compound  symmetry  system  functional  remark  result
LiNbO3  C2/m  uniaxial strain ε = -1.6% along [100]  DFT-PBEsol  -  maximum distance from Li to its first-shell neighbors 2.053 Å; mean lateral strain ε_lat 0.324 %
CsLiH4SO5  Cm  (001) biaxial strain, ε = -1.5%  DFT-PBE  -  maximum distance from Li to its first-shell neighbors 1.982 Å; lattice strain Δd/d0 of the (001) planes 1.402 %
Li2TaNbO6  C2  +1% uniaxial strain along [010]  DFT-PBE  -  maximum distance from Li to its first-shell neighbors 2.074 Å; mean lateral strain ε_lat -0.072 %
monoclinic LiBO2  -  (001) biaxial strain, ε = -1%  DFT-r2SCAN  -  maximum distance from Li to its first-shell neighbors 1.969 Å
Li2MnF4  Cmmm  -  DFT-PBEsol  -  maximum distance from Li to its first-shell neighbors 1.932 Å
Li2AgCl3  Immm  (100) biaxial strain, ε = +0.8%  DFT-PBEsol  -  maximum distance from Li to its first-shell neighbors 2.644 Å; lattice strain Δd/d0 of the (100) planes -0.782 %
Li7Mn4CoO12  C2  (001) biaxial strain, ε = -1%  DFT-PBEsol  not the ground state  maximum distance from Li to its first-shell neighbors 2.153 Å; lattice strain Δd/d0 of the (001) planes 0.463 %
Li4Mg  C2/m  (001) biaxial strain, ε = -1.5%  DFT-PBEsol  -  maximum distance from Li to its first-shell neighbors 3.710 Å; lattice strain Δd/d0 of the (001) planes 1.018 %
LiSb3O8  P21/c  under an applied pressure of 6 GPa  DFT-PBEsol  -  maximum distance from Li to its first-shell neighbors 2.086 Å; volume strain εV -3.816 %
Li3SnC2  Imm2  at 2 GPa  DFT-PBE  -  maximum distance from Li to its first-shell neighbors 2.294 Å; volume strain εV -7.103 %
ordered Na0.25Li0.75H  Pmmm  (100) biaxial strain, ε = -0.75%  DFT-PBE  -  maximum distance from Li to its first-shell neighbors 2.188 Å; lattice strain Δd/d0 of the (100) planes 0.154 %
NaLi2Sc3N3Cl3  Cm  (010) biaxial strain, ε = +2.4%  DFT-PBEsol  -  maximum distance from Li to its first-shell neighbors 2.313 Å; lattice strain Δd/d0 of the (010) planes -0.906 %
alpha-LiFePO4  -  (001) biaxial strain, ε = +0.5%  DFT-PBEsol  -  maximum distance from Li to its first-shell neighbors 2.210 Å; lattice strain Δd/d0 of the (001) planes -0.313 %